DFT results

α-quartz SiO2, Se_O by r2SCAN => shortest Se–Si separation, defect charge -2 2.17 Å, Se displacement from the ideal lattice site, charge state -2 0.73 Å
β-Si3N4 (P6_3/m, hexagonal), Se_N, substitutional on Wyckoff letter c (multiplicity 2), silicon coordination number 3, mean neighbour distance 1.73 Å by r2SCAN => shortest Se–Si separation, defect charge +2 2.24 Å, Se displacement from the ideal lattice site, charge state +2 0.01 Å, shortest Se–Si separation, defect charge +1 2.17 Å, Se displacement from the ideal lattice site, charge state +1 0.02 Å, shortest Se–Si separation, defect charge -1 2.15 Å, Se displacement from the ideal lattice site, charge state -1 0.31 Å
sinoite (Si2ON2), Se_O by HSE06 (remark: this charge state isn't settled) => shortest Se–Si separation, defect charge +1 2.27 Å, Se displacement from the ideal lattice site, charge state +1 0.94 Å, shortest Se–Si separation, defect charge 0 2.20 Å, Se displacement from the ideal lattice site, charge state 0 0.89 Å, shortest Se–Si separation, defect charge -2 2.40 Å, Se displacement from the ideal lattice site, charge state -2 1.74 Å